Computed values

Compound  Symmetry  System  Method  Remark  Result
beryllium cadmium telluride BeCd5Te6  #156  -  B1WC  -  calculated band gap E_g 1.7 eV
SnGe2Se3  P21/m  -  r2SCAN+rVV10  -  unit-cell parameter a 6.001 Å; b-axis length 3.888 Å; unit cell dimension c 13.12 Å; mass per unit volume 5.474 g/cc; ⟨d_NN⟩ 2.573 Å; β (conventional cell) 96.97 degrees
C2H12Ga2N2  P21/c  +1.5% shear strain between [001] and [010]  PET-OMat-S+D3(BJ) (machine-learned potential)  -  strain energy per atom 0.080 meV per atom; shear stress σ_s 0.142 GPa
gallium  #166  -1.5% biaxial strain in the (0001) plane  PBEsol  -  DOS near E_F (about ±0.4 eV) 0.264 states/eV per atom; direction-averaged in-plane stress σ_ip (positive for tension) -1.841 GPa
dimanganese boride  #140  +3% biaxial strain in the (001) plane, other dimensions held  r2SCAN  -  ⟨d_NN⟩ 2.145 Å; minimum first-shell distance around Mn 2.200 Å; maximum first-shell Mn–neighbour separation r_max 2.759 Å
carbon diselenide  #205  at 1 GPa  MS-PBEl  -  calculated band gap E_g 2.4 eV
rhombohedral potassium niobate  #160  -4.5% biaxial strain in the (11-20) plane  PBEsol  doubtful  harmonic mean of the directional hole effective masses 1.413 m0
yttrium titanium fluoride YTiF6  #225  +1% biaxial strain in the (110) plane  r2SCAN-L  -  maximum local spin moment 0.893 μB